formula & case & theory & remark & result \\
\hline
2×1-reconstructed clean Si(001) & reaction SiH2Cl2(g) → SiHCl2* + H* (dissociative adsorption) at the two atoms of one dimer (bare Si and bare Si), in-plane supercell area 2.36 nm² & HSE06-D3(BJ)//r2SCAN+rVV10 & r2SCAN+rVV10 missed its lab check on barriers & E$_{a}$ from the adsorbed state 0.15 eV; apparent activation energy (TS relative to the separated reactants) -0.39 eV; activation energy for the back reaction 2.12 eV; overall energy barrier (largest rise from any state to a later one) 0.15 eV \\
SiOCH, modeled as methylated amorphous SiO$_{2}$ with 2.8 Si-CH$_{3}$ and 1.4 OH per nm² & reaction OH* + pyrrole → NC4H4* + H2O, in-plane cell area 1.45 nm² & optB88-vdW//r2SCAN+rVV10 & r2SCAN+rVV10 missed its lab check on barriers; one patch of a glass that a learned potential made; the slab may have a lower form & activation barrier relative to the adsorbed state 2.05 eV; apparent barrier (transition state vs. separated reactants) 1.24 eV \\